Computed values

| Formula | Case | Theory | Remark | ¹⁷O quadrupolar coupling constant C_Q [MHz] |
|---|---|---|---|---|
| reduced-density amorphous InGaZnO4 (ρ = 4.75 g cm⁻³) | O atom (bonded to 2 In and 1 Ga; 2.79 Å from the defect) at interstitial H (charge -1; as H on metal; nearest metals Ga at 1.5 Å, In at 3.0 Å, Ga at 3.2 Å, Ga at 3.4 Å and Ga at 3.5 Å) | HSE06 on r2SCAN geometries | such values missed their lab check; a learned potential made the glass; usually not the lowest form at this charge | 5.01 |